Calculated properties

We ran binary-encounter-Bethe (BEB) theory on G0W0 levels//ωB97X-D3(BJ) on gaseous GaF2(NH2) (name: amidodifluorogallium) (remark: not checked against measurements) and found that its electron-impact total ionization cross section (TICS) at 12 eV is 0.0829 Å², its electron-impact total ionization cross section (TICS) at 15 eV is 0.402 Å², its electron-impact total ionization cross section (TICS) at 20 eV is 1.73 Å², its electron-impact total ionization cross section (TICS) at 30 eV is 3.98 Å², its electron-impact total ionization cross section (TICS) at 50 eV is 6.38 Å² and its electron-impact total ionization cross section (TICS) at 70 eV is 7.31 Å². When interstitial H in InAl3As4 (P-43m) (an ordered alloy) is calculated with r2SCAN with HSE06 band edges (remark: a lower state may be missing), the highest stable charge q is 1 e and the lowest value of q among the stable charge states is -1 e. When a Ga dangling bond (backed by three N) near the interface of Al2O3 on Al0.25Ga0.75N(0001) (0.9 Å into the Al0.25Ga0.75N from interface 1, the Ga face, (0001), of Al0.25Ga0.75N against Al2O3, total charge 0, reaction: Ga-H + NH3 → Ga-NH2 + H2) is calculated with HISS + transition-state theory with a kT/h prefactor (remark: one path at one site in one model; an end point may not be fully relaxed; the path dips below its start; not checked against measurements), the lg(k_f/s⁻¹), ZPE-corrected, at 125 °C is 6.5 and the lg(k_f/s⁻¹), ZPE-corrected, at 400 °C is 9.4. When Sc/1H-MoSe₂ free-standing monolayer with a four-Se vacancy cluster made of two adjacent empty columns (one Sc atom) is calculated with r2SCAN+rVV10 (remark: not checked against measurements; assumes that the spin changes freely; leaving the opening costs more), the barrier to cross the sheet from its most stable binding site is 1.34 eV. We ran HSE06 on r2SCAN geometries on an O atom (bonded to 3 Ga at 1.82 to 1.98 Å) (the higher in coupling of 2 such) in amorphous-phase Ga₂O₃ (defect-free, quenched sample 5) (remark: such values missed their lab check; a learned potential made the glass; the sign means little, as η is near 1) and found that its C_Q (e²qQ/h) of ¹⁷O is 5.34 MHz. When a substitutional Si impurity at the Hf site paired with a substitutional W impurity at the Hf site in baddeleyite-type hafnium(IV) oxide (net spin 1 μB at charge -1 and 2 μB at charge -2, in a metastable form at charge -1) is calculated with HISS (remark: may be a broken-symmetry spin state; a lower electronic state was found; such values missed their lab check), the reorganization energy in charge state -1, from the optimized geometry of charge state -2 is 1.41 eV, the electron–phonon coupling strength (Huang–Rhys factor) in charge state -1, from the geometry of charge state -2 is 37, the energy of the effective phonon mode at charge -1, 1D configuration coordinate for the -1/-2 transition is 33 meV, the reorganization energy in charge state -2, from the optimized geometry of charge state -1 is 1.56 eV, the electron–phonon coupling strength (Huang–Rhys factor) in charge state -2, from the geometry of charge state -1 is 50 and the energy of the effective phonon mode at charge -2, 1D configuration coordinate for the -1/-2 transition is 27 meV. We ran LAK ΔSCF on r2SCAN geometries on a Ga atom (neighbours O at 1.81, 1.82 and 1.84 Å; H at 1.59 Å; nearest metal Ga at 3.04 Å; 1.59 Å from the defect) at an O vacancy holding two H (charge 0; as two H on metals; the missing O was bonded to 3 Ga; nearest metals Ga at 1.7 Å, Ga at 1.9 Å, Ga at 2.0 Å, Ga at 3.2 Å and Zn at 3.2 Å) in a-GaZnO (Ga:Zn = 5:1) (remark: not checked against measurements; a learned potential made the glass; includes a lasting rearrangement of the glass) and found that its Ga 2p core-level shift (CLS) from the mean Ga binding energy in the pristine film is 0.14 eV. We ran r2SCAN+rVV10 on the reaction Si-Si + HBr → Si-Br + H-Si of one molecule with one Si-Si bond in a-Si:H with C_H = 10 at.% (simulation cell: H₁₂Si₁₀₈) (at one 2.29 Å bond picked as typical, with the attacked Si bonded to 1 H and 3 Si, and the leaving Si to 4 Si at angles of 103°, 113° and 123° to the bond) (remark: this method missed its lab check on reaction energies; a learned potential made the glass; other bonds change too; some cells of the glass have a lower form; the attacked bond doesn't fully break) and found that its reaction energy relative to the gas-phase molecule and the pristine glass (negative = exothermic) is 0.83 eV. When the reaction O-H* + In(acac)3 → O-In(acac)2* + Hacac (first ligand exchange) on hydroxylated rutile SnO₂(110) with 4.7 terminal and 4.7 bridging OH groups per nm² (1.29 nm² cell) is calculated with r2SCAN+rVV10 (remark: not checked against measurements; sensitive to the slab's thickness), the precursor-state adsorption energy before reaction (negative = bound) is -1.52 eV, the E_rxn (separated products vs. separated reactants) is -0.61 eV, the reaction energy from separated reactants to separated products, best site found is -0.88 eV, the reaction energy excluding product desorption (separated reactants to adsorbed products) is -1.40 eV and the energy of desorption of the gaseous product is 0.79 eV. We ran PBEsol on a substitutional Ni impurity at the Ga site in cubic gallium monoarsenide (neutral, 3 unpaired electrons) (remark: from a small supercell, whose images affect the defect strongly; sensitive to a small gap between the defect's levels) and found that its smallest eigenvalue of the on-site force-constant matrix of Ni is 9.1 eV/Å², its on-site force constant of Ni along the intermediate principal axis is 9.4 eV/Å² and its on-site IFC of Ni (stiffest axis) is 9.4 eV/Å². When a-GaZnO (Ga:Zn = 1:1) (defect-free, quenched sample 3) is calculated with r2SCAN ΔSCF (remark: such values missed their lab check; a learned potential made the glass), the change in the average O 1s − Ga 2p binding energy difference relative to crystalline β-Ga₂O₃ is 0.00 eV and the mean O 1s − Zn 2p core-level binding energy difference minus that of crystalline ZnO is 0.03 eV. We ran HSE06 on r2SCAN geometries on an O atom (bonded to 4 In at 2.14 to 2.21 Å) in amorphous In-Zn oxide (In:Zn = 5:1) (defect-free, quenched sample 5) (remark: such values missed their lab check; a learned potential made the glass) and found that its C_Q (e²qQ/h) of ¹⁷O is 2.87 MHz.